β-Si3N4(10-10) with 4.5 NH2 and 4.5 NH per nm², surface N atom (bonded to 2 H and Si, and to Hf of the adsorbate; donating an H bond to N; level with the adsorbate-free surface's top heavy atom) beside the adsorbed product of the step N-H* + Hf(NMe2)4 → N-Hf(NMe2)3* + HNMe2, coverage 0.76 per nm²; r²SCAN+rVV10 (remark: the product may have lower forms); minimum N–H bond length 1.02 Å; longest N-H bond distance 1.03 Å; bond distance R(N–Si) 1.78 Å; d(N–Hf_ads) 2.37 Å; H···N distance as donor D in D–H···N 1.89 Å